Calculated properties

r²SCAN+rVV10 run on La5Bi3 (space group P63/mcm) (remark: metallic, and in good metals electrons carry most of the heat) finished: bulk over shear modulus = 1.91, longitudinal sound speed = 3.38 km/s, transverse sound speed = 1.88 km/s, mean sound speed = 2.09 km/s, Debye temperature = 192 K, minimum lattice thermal conductivity = 0.38 W/(m K)
DFT (r2SCAN) run on PtNi2Ti3 (space group P2/m) (remark: metallic, and in good metals electrons carry most of the heat) finished: bulk over shear modulus = 3.08, longitudinal sound speed = 5.32 km/s, transverse sound speed = 2.53 km/s, mean sound speed = 2.85 km/s, Debye temperature = 351 K, minimum lattice thermal conductivity = 0.99 W/(m K)
DFT (r2SCAN) run on IrRh3La2Si4 (space group P-4m2) (remark: metallic, and in good metals electrons carry most of the heat) finished: bulk over shear modulus = 1.53, longitudinal sound speed = 5.51 km/s, transverse sound speed = 3.26 km/s, mean sound speed = 3.61 km/s, Debye temperature = 413 K, minimum lattice thermal conductivity = 0.99 W/(m K)
DFT (r2SCAN) run on TcBa2LiH6 (space group P-3m1) finished: bulk over shear modulus = 1.68, longitudinal sound speed = 3.84 km/s, transverse sound speed = 2.21 km/s, mean sound speed = 2.46 km/s, Debye temperature = 309 K, minimum lattice thermal conductivity = 0.82 W/(m K)
DFT (r2SCAN) run on GaAu6Sr2Si (space group R-3m) (remark: metallic, and in good metals electrons carry most of the heat) finished: bulk over shear modulus = 3.90, longitudinal sound speed = 3.24 km/s, transverse sound speed = 1.42 km/s, mean sound speed = 1.60 km/s, Debye temperature = 168 K, minimum lattice thermal conductivity = 0.42 W/(m K)
DFT (r2SCAN) run on Sn2MgBa3 (space group Ibam) finished: bulk over shear modulus = 1.83, longitudinal sound speed = 2.90 km/s, transverse sound speed = 1.63 km/s, mean sound speed = 1.81 km/s, Debye temperature = 157 K, minimum lattice thermal conductivity = 0.29 W/(m K)
DFT (r2SCAN) run on GaCo6Ti5 (space group Immm) (remark: metallic, and in good metals electrons carry most of the heat) finished: bulk over shear modulus = 1.73, longitudinal sound speed = 6.47 km/s, transverse sound speed = 3.70 km/s, mean sound speed = 4.11 km/s, Debye temperature = 520 K, minimum lattice thermal conductivity = 1.4 W/(m K)
DFT (r2SCAN) run on Ti5Si3N (space group P63/mcm) (remark: metallic, and in good metals electrons carry most of the heat) finished: bulk over shear modulus = 1.32, longitudinal sound speed = 8.68 km/s, transverse sound speed = 5.33 km/s, mean sound speed = 5.88 km/s, Debye temperature = 734 K, minimum lattice thermal conductivity = 1.9 W/(m K)
DFT (r2SCAN) run on Ca4In3 (space group R-3) (remark: metallic, and in good metals electrons carry most of the heat) finished: bulk over shear modulus = 1.59, longitudinal sound speed = 3.96 km/s, transverse sound speed = 2.32 km/s, mean sound speed = 2.57 km/s, Debye temperature = 247 K, minimum lattice thermal conductivity = 0.50 W/(m K)
DFT (r2SCAN) run on TiZn2F8 (space group C2/m) finished: bulk over shear modulus = 2.74, longitudinal sound speed = 5.23 km/s, transverse sound speed = 2.59 km/s, mean sound speed = 2.91 km/s, Debye temperature = 381 K, minimum lattice thermal conductivity = 1.1 W/(m K)
DFT (r2SCAN) run on Co2Mn3 (space group R-3m) (remark: metallic, and in good metals electrons carry most of the heat) finished: bulk over shear modulus = 1.55, longitudinal sound speed = 5.48 km/s, transverse sound speed = 3.23 km/s, mean sound speed = 3.58 km/s, Debye temperature = 461 K, minimum lattice thermal conductivity = 1.2 W/(m K)
DFT (r2SCAN) run on Ir4Ru4Co (space group I4/mmm) (remark: metallic, and in good metals electrons carry most of the heat) finished: bulk over shear modulus = 1.55, longitudinal sound speed = 6.03 km/s, transverse sound speed = 3.55 km/s, mean sound speed = 3.94 km/s, Debye temperature = 492 K, minimum lattice thermal conductivity = 1.3 W/(m K)
DFT (r2SCAN) run on Zn2AlCr3S8 (space group R-3m) finished: bulk over shear modulus = 1.96, longitudinal sound speed = 6.51 km/s, transverse sound speed = 3.58 km/s, mean sound speed = 3.99 km/s, Debye temperature = 455 K, minimum lattice thermal conductivity = 1.1 W/(m K)
DFT (r2SCAN) run on Sr2ScAlS5 (space group Cmc21) finished: bulk over shear modulus = 1.74, longitudinal sound speed = 5.27 km/s, transverse sound speed = 3.01 km/s, mean sound speed = 3.34 km/s, Debye temperature = 350 K, minimum lattice thermal conductivity = 0.78 W/(m K)
DFT (r2SCAN) run on TlBa2O7H7 (space group C2/c) finished: bulk over shear modulus = 2.67, longitudinal sound speed = 3.67 km/s, transverse sound speed = 1.83 km/s, mean sound speed = 2.06 km/s, Debye temperature = 268 K, minimum lattice thermal conductivity = 0.78 W/(m K)
DFT (r2SCAN) run on Au6Pd2Mn (space group C2/m) (remark: metallic, and in good metals electrons carry most of the heat) finished: bulk over shear modulus = 4.11, longitudinal sound speed = 3.56 km/s, transverse sound speed = 1.53 km/s, mean sound speed = 1.73 km/s, Debye temperature = 201 K, minimum lattice thermal conductivity = 0.56 W/(m K)
DFT (r2SCAN) run on AgMgCa3 (space group P21/m) (remark: metallic, and in good metals electrons carry most of the heat) finished: bulk over shear modulus = 2.77, longitudinal sound speed = 3.82 km/s, transverse sound speed = 1.89 km/s, mean sound speed = 2.12 km/s, Debye temperature = 197 K, minimum lattice thermal conductivity = 0.41 W/(m K)
DFT (r2SCAN) run on In2AgTi (space group P4/mmm) (remark: metallic, and in good metals electrons carry most of the heat) finished: bulk over shear modulus = 2.05, longitudinal sound speed = 4.20 km/s, transverse sound speed = 2.28 km/s, mean sound speed = 2.55 km/s, Debye temperature = 282 K, minimum lattice thermal conductivity = 0.67 W/(m K)
DFT (r2SCAN) run on Y8C3OS3 (space group R-3m) (remark: metallic, and in good metals electrons carry most of the heat) finished: bulk over shear modulus = 1.42, longitudinal sound speed = 6.47 km/s, transverse sound speed = 3.90 km/s, mean sound speed = 4.31 km/s, Debye temperature = 477 K, minimum lattice thermal conductivity = 1.1 W/(m K)
r²SCAN+rVV10 run on ZnCa2BaSe4 (space group Cmcm) finished: bulk over shear modulus = 1.87, longitudinal sound speed = 4.24 km/s, transverse sound speed = 2.37 km/s, mean sound speed = 2.64 km/s, Debye temperature = 262 K, minimum lattice thermal conductivity = 0.56 W/(m K)
r²SCAN+rVV10 run on BaSb2Se4 (space group P21/c) finished: bulk over shear modulus = 2.01, longitudinal sound speed = 3.02 km/s, transverse sound speed = 1.65 km/s, mean sound speed = 1.84 km/s, Debye temperature = 178 K, minimum lattice thermal conductivity = 0.37 W/(m K)
DFT (r2SCAN) run on In4Pd2Rh (space group I4/mmm) (remark: metallic, and in good metals electrons carry most of the heat) finished: bulk over shear modulus = 3.22, longitudinal sound speed = 4.22 km/s, transverse sound speed = 1.98 km/s, mean sound speed = 2.23 km/s, Debye temperature = 248 K, minimum lattice thermal conductivity = 0.64 W/(m K)
DFT (r2SCAN) run on Ti3AlMg2S8 (space group R-3m) finished: bulk over shear modulus = 2.80, longitudinal sound speed = 6.45 km/s, transverse sound speed = 3.17 km/s, mean sound speed = 3.56 km/s, Debye temperature = 393 K, minimum lattice thermal conductivity = 0.98 W/(m K)
DFT (r2SCAN) run on CrBa2N3 (space group P-1) finished: bulk over shear modulus = 2.29, longitudinal sound speed = 4.76 km/s, transverse sound speed = 2.50 km/s, mean sound speed = 2.80 km/s, Debye temperature = 318 K, minimum lattice thermal conductivity = 0.79 W/(m K)
DFT (r2SCAN) run on cuprous chloride-IV finished: bulk over shear modulus = 3.29, longitudinal sound speed = 4.41 km/s, transverse sound speed = 2.05 km/s, mean sound speed = 2.31 km/s, Debye temperature = 266 K, minimum lattice thermal conductivity = 0.71 W/(m K); vs expt.: CuCl (sphalerite, F-43m): Debye temperature 240 K (300 K); CuCl (zincblende, F-43m): longitudinal speed of sound 3.512 km/s (Hill average from single-crystal stiffnesses, ultrasonic pulse), transverse speed of sound 1.456 km/s (Hill average from single-crystal stiffnesses, ultrasonic pulse)
DFT (r2SCAN) run on TiPo (space group P63/mmc) (remark: metallic, and in good metals electrons carry most of the heat) finished: bulk over shear modulus = 1.82, longitudinal sound speed = 3.31 km/s, transverse sound speed = 1.86 km/s, mean sound speed = 2.07 km/s, Debye temperature = 208 K, minimum lattice thermal conductivity = 0.44 W/(m K)
DFT (r2SCAN) run on KMgCl3 (space group Pm-3m) finished: bulk over shear modulus = 1.68, longitudinal sound speed = 5.29 km/s, transverse sound speed = 3.05 km/s, mean sound speed = 3.38 km/s, Debye temperature = 347 K, minimum lattice thermal conductivity = 0.75 W/(m K)
r²SCAN+rVV10 run on Ba5P2OS (space group Cmc21) finished: bulk over shear modulus = 2.21, longitudinal sound speed = 3.49 km/s, transverse sound speed = 1.85 km/s, mean sound speed = 2.07 km/s, Debye temperature = 196 K, minimum lattice thermal conductivity = 0.40 W/(m K)
DFT (r2SCAN) run on Ga3NbTi2 (space group Cmmm) (remark: metallic, and in good metals electrons carry most of the heat) finished: bulk over shear modulus = 1.84, longitudinal sound speed = 5.84 km/s, transverse sound speed = 3.28 km/s, mean sound speed = 3.65 km/s, Debye temperature = 434 K, minimum lattice thermal conductivity = 1.1 W/(m K)
r²SCAN+rVV10 run on SrSb2F12 (space group P-1) finished: bulk over shear modulus = 1.55, longitudinal sound speed = 3.33 km/s, transverse sound speed = 1.96 km/s, mean sound speed = 2.17 km/s, Debye temperature = 275 K, minimum lattice thermal conductivity = 0.73 W/(m K)
r²SCAN+rVV10 run on Cs2GeCl6 (space group Fm-3m) finished: bulk over shear modulus = 1.88, longitudinal sound speed = 2.76 km/s, transverse sound speed = 1.54 km/s, mean sound speed = 1.71 km/s, Debye temperature = 166 K, minimum lattice thermal conductivity = 0.34 W/(m K)
DFT (r2SCAN) run on Sc6MnGa2 (space group P-62m) (remark: metallic, and in good metals electrons carry most of the heat) finished: bulk over shear modulus = 1.59, longitudinal sound speed = 5.63 km/s, transverse sound speed = 3.29 km/s, mean sound speed = 3.65 km/s, Debye temperature = 393 K, minimum lattice thermal conductivity = 0.89 W/(m K)